| formula | space group | case | functional | calculated Kane energy of the transition across the least direct gap [eV] |
|---|---|---|---|---|
| Li2O | Fm-3m | gap: HSE06, wavelength: 355, thickness: 500 | r2SCAN | 7.04 |
| Ru11TcO47Br | P1, triclinic | gap: HSE06, wavelength: 589, thickness: 500 | r2SCAN | 0.04 |